First-principles data

* CaIn2O4 (space group Cmcm), N substituting for O (next to 2 Ca and 3 In), 1 in 16: r²SCAN+D3(BJ)-ATM total magnetization of the cell 1 Bohr magnetons, maximum atom-resolved spin moment 0.688 Bohr magnetons
* Mg₃BN₃ (space group P4/mmm, tetragonal), Ag_Mg center (4-fold site), substitution level 1/24: r2SCAN total magnetization of the cell 0.926 Bohr magnetons, maximum atom-resolved spin moment 0.268 Bohr magnetons
* Mg₃Cd₃STe₅ (space group P3m1, trigonal), In_Cd center (next to 3 S and 1 Te), substitution level 1/12: BEEF-vdW (remark: doubtful: the moment doesn't fit the electron count, so bands are partly filled on this k-mesh) total magnetization of the cell 0.556 Bohr magnetons, maximum atom-resolved spin moment 0.126 Bohr magnetons
* ordered Cd₀.₂₅Zn₀.₇₅O (space group Pm, monoclinic), V_Cd[0] center (site 1 of 2), simulation box of 32 atoms: r2SCAN (remark: doubtful: the moment doesn't fit the electron count, so bands are partly filled on this k-mesh) total magnetization of the cell 1.749 Bohr magnetons, maximum atom-resolved spin moment 0.433 Bohr magnetons
* HfSn₃S₂Se₆ (space group P2/m, monoclinic), P_S center, substitution level 1/4: LDA (remark: doubtful: the moment doesn't fit the electron count, so bands are partly filled on this k-mesh) total magnetization of the cell 0.552 Bohr magnetons, maximum atom-resolved spin moment 0.135 Bohr magnetons
* Pb2Cd2SnSe5 (space group C2/m), neutral Sn-on-Se antisite (next to 6 Pb), 30-atom cell: r2SCAN (remark: doubtful: the moment doesn't fit the electron count, so bands are partly filled on this k-mesh) total magnetization of the cell 0.887 Bohr magnetons, maximum atom-resolved spin moment 0.107 Bohr magnetons
* ordered Cd₀.₇₅Hg₀.₂₅S₀.₇₅Se₀.₂₅ (space group Cm, monoclinic), Cu_Hg center, substitution level 1/4: r²SCAN+D4 (remark: doubtful: the moment doesn't fit the electron count, so bands are partly filled on this k-mesh) total magnetization of the cell 0.850 Bohr magnetons, maximum atom-resolved spin moment 0.317 Bohr magnetons
* stannite Cu₂CdGeSe₄ (space group I4̄2m, tetragonal), Fe_Cu center, substitution level 1/8: r2SCAN total magnetization of the cell 3.074 Bohr magnetons, maximum atom-resolved spin moment 2.961 Bohr magnetons
* Bi₂InSb₃Te₉ (space group P3m1, trigonal), Fᵢ[0] center, simulation box of 45 atoms: r²SCAN+D3(BJ) (remark: doubtful: the moment doesn't fit the electron count, so bands are partly filled on this k-mesh) total magnetization of the cell 0.555 Bohr magnetons, maximum atom-resolved spin moment 0.112 Bohr magnetons
* L12 CoPt₃, Ti_Pt center, substitution level 1/24: HSE12s (remark: doubtful) total magnetization of the cell 25.86 Bohr magnetons
* half-Heusler TiPtGe (space group F-43m), Lu substituting for Pt, 12.5% Lu: HLE16 total magnetization of the cell 3.001 Bohr magnetons
* InGaZnO₄ (space group R3m, rhombohedral), Fe_In center, substitution level 1/4: r2SCAN total magnetization of the cell 5 Bohr magnetons, maximum atom-resolved spin moment 4.114 Bohr magnetons
* TiAl₂Cl₈ (space group C2/c, monoclinic), Nb_Ti center, substitution level 1/4: r2SCAN total magnetization of the cell 9 Bohr magnetons, maximum atom-resolved spin moment 2.108 Bohr magnetons
* MoO2 (space group Fm-3m), F substituting for O, 1 in 32: r²SCAN-L total magnetization of the cell 31 Bohr magnetons, maximum atom-resolved spin moment 1.760 Bohr magnetons
* orthorhombic LaTaO₄, Ir_Ta center, substitution level 1/4: r2SCAN total magnetization of the cell 2 Bohr magnetons
* MgMn₂SnO₆ (space group R3, rhombohedral), Cl_O center (site 1 of 2), substitution level 1/24: PBEsol total magnetization of the cell 33 Bohr magnetons, maximum atom-resolved spin moment 3.801 Bohr magnetons
* argyrodite Li₆PO₅Br, V_P[0] center, simulation box of 52 atoms: AM05 total magnetization of the cell 5.001 Bohr magnetons, maximum atom-resolved spin moment 0.990 Bohr magnetons
* KCeSiS₄ (space group P2₁/m, monoclinic), N_S center (site 2 of 3), with 12.5% nitrogen: TASK total magnetization of the cell 1 Bohr magnetons, maximum atom-resolved spin moment 0.751 Bohr magnetons
* Na3TaS4 (space group I-42m), Cd substituting for Na (site 1 of 2), 1 in 15: PBEsol (remark: doubtful: the moment doesn't fit the electron count, so bands are partly filled on this k-mesh) total magnetization of the cell 0.750 Bohr magnetons, maximum atom-resolved spin moment 0.091 Bohr magnetons
* Ca₂LaTaN₄ (space group Pmn2₁, orthorhombic), Ca_Ta[0] center, simulation box of 32 atoms: TPSS total magnetization of the cell 0.942 Bohr magnetons, maximum atom-resolved spin moment 0.400 Bohr magnetons
* ordered Mg₀.₂₅Zn₀.₇₅O (space group C2/m, monoclinic), Ni_Zn center (site 2 of 2), with 16.7% nickel: LDA total magnetization of the cell 2.016 Bohr magnetons, maximum atom-resolved spin moment 1.550 Bohr magnetons
* monoclinic AlNbO₄ (space group C2/m, monoclinic), Sn_Al center, substitution level 1/6: r²SCAN+D3(BJ)-ATM total magnetization of the cell 1 Bohr magnetons, maximum atom-resolved spin moment 0.340 Bohr magnetons
* PNO (space group P3₂, trigonal), Si_P center, substitution level 1/18: MGGAC total magnetization of the cell 1.002 Bohr magnetons, maximum atom-resolved spin moment 0.446 Bohr magnetons
* orthorhombic FeSi₂, Mn_Fe center (site 1 of 2), substitution level 1/8: LDA total magnetization of the cell 0.960 Bohr magnetons, maximum atom-resolved spin moment 0.723 Bohr magnetons